DFT results

formula & space group & case & functional & remark & result \\
\hline
elementary step *SiOC(CH3)(CHC(CH3)(O)) → *acac + *Si over Ir(100) & - & acac: acetylacetonate & optB88-vdW//rev-vdW-DF2 & the same calculation in rev-vdW-DF2 missed its lab check; the barrier may be too low, as DFT didn't follow the whole path & activation barrier from the adsorbed reactant 0.46 eV \\
HfO2 & Pca21 & Al on Hf's site next to N on O's site, charge -1, spin 1/2, on the O site with 3 Hf at a mean 2.10 Å, about C1 symmetry, nucleus: O with 1 Al at 1.99 Å and 2 Hf at 2.01 to 2.12 Å, 2.63 Å from the atom with the most spin & r2SCAN on HSE06 geometries & the electron may be partly the host's own; in a test radical the isotropic part was over 25% off the all-electron value & isotropic ¹⁷O hyperfine coupling a -8.42 MHz; axial ¹⁷O hyperfine coupling b (A∥ = a + 2b) -4.70 MHz \\
cubic boron arsenide & - & Bi_B defect, charge 0, atom: As with 3 B at 2.02 to 2.04 Å and 1 Bi at 2.59 Å, 2.6 Å from the defect & HSE06 ΔSCF on r2SCAN geometries & such values missed their lab check; one k-point can split like atoms by about 0.3 eV & core-level As 3d binding-energy shift (relative to the perfect crystal) -0.63 eV \\
iridium oxide & P42/mnm, tetragonal & Be diffusing by the vacancy mechanism, Ir-site substitutional–vacancy pair, vacancy also on the Ir site & optB86b-vdW on r2SCAN geometries & the same calculation in r2SCAN missed its lab check; a structure wasn't relaxed in its final electronic state; a lower path may be missing & activation energy of diffusion at a fixed vacancy concentration 3.58 eV \\
(100)-oriented δ-ZnCl2 surface & - & reaction Zn* + 2 Cl* + PEt3(g) → Zn vacancy + ZnCl2(PEt3)(g) at a top Zn atom (originally bonded to 4 Cl), simulation cell with a 1.82 nm² cross-section parallel to the surface & rev-vdW-DF2//r2SCAN+rVV10 & not checked against measurements & overall reaction energy per atom removed 1.13 eV \\
gas-phase ion-pair formation e⁻ + SeMe(NiPr2) → SeMe⁻ + NiPr2⁺ (rearranged) + e⁻ & - & - & PBE0-D3(BJ)//ωB97X-D3(BJ) & not checked against measurements & thermochemical threshold energy at 0 K 4.91 eV \\
CH2/Ru(0001) with 2.5 acac nm⁻² preadsorbed & - & 1.59 nm² cell, acac: acetylacetonate & rev-vdW-DF2 & this method missed its lab check on clean surfaces & formation energy (against CH4(g) and H2(g)) 0.61 eV \\
4H-silicon carbide & - & N_i–Cl_C center, most stable geometry for each charge state & DD-r2SCAN & not checked against measurements & lowest principal value of the elastic dipole (positive if it expands the crystal) (charge -1, Fermi level at the valence band top) 11.5 eV; middle principal value of the elastic dipole (positive if it expands the crystal) (charge -1, Fermi level at the valence band top) 14.7 eV; highest principal value of the elastic dipole (positive if it expands the crystal) (charge -1, Fermi level at the valence band top) 51.2 eV \\
clean (10-10) surface of wurtzite ZnO & - & W atom (in F5W; bonded to 5 F, and to O of the surface) of the adsorbed product of the step WF6 → WF5* + F*, adsorption density 0.75 nm⁻² & r2SCAN on r2SCAN+rVV10 geometries & the product may have lower forms; less sure, as electrons probably drifted into a level that the hole pulls down & Bader charge of W (with the core hole, counting its charge) 3.05 e; adsorbate's gain of Bader electrons with the core hole (which overstates the charge transfer) 0.81 \\
alpha-quartz silica & P3221, trigonal & S_O–Al_Si center, most stable geometry for each charge state & DD-r2SCAN & the supercell may bias an open shell's anisotropy; not checked against measurements & slope of the formation energy with tensile biaxial strain in the (001) plane (charge 0) -102 meV/%; slope of the formation energy with tensile strain under uniaxial stress along [100] (charge 0, minimum over orientations) -81 meV/%; slope of the formation energy with tensile strain under uniaxial stress along [100] (charge 0, maximum over orientations) -7 meV/% \\
amorphous InGaZnO_x (In/Ga/Zn molar ratio 3/2/1) & - & Zn atom (neighbours O at 1.95, 1.96 and 1.97 Å; H at 1.85 Å; nearest metal Zn at 3.09 Å; 1.85 Å from the defect) at an O vacancy holding one H (charge +1; as H on metal; the missing O was bonded to 1 In, 1 Ga and 2 Zn; nearest metals In at 2.0 Å, Zn at 2.1 Å, Zn at 2.3 Å, Ga at 2.5 Å and In at 3.6 Å) & LAK on r2SCAN geometries & such values missed their lab check; a learned potential made the glass; includes a lasting rearrangement of the glass; the sign means little, as η is near 1 & quadrupole coupling C_Q of ⁶⁷Zn 24.7 MHz; field-gradient asymmetry η 0.91 \\
an O vacancy near the interface of SiO2 on the polar faces of GaN & - & 3.0 Å into the amorphous SiO2 from interface 1, the Ga face, (0001), of GaN against SiO2, total charge 0, reaction: among the atoms of Si-Si + HF, a step that breaks Ga-F, Si-Si and O-H and forms Ga-H, Si-F and Si-F & RPBE & one path at one site in one model; a more direct path may be much lower; more than one step, with one saddle converged; not checked against measurements & energy of the transition state relative to the neutral site alone and HF in the gas 0.99 eV \\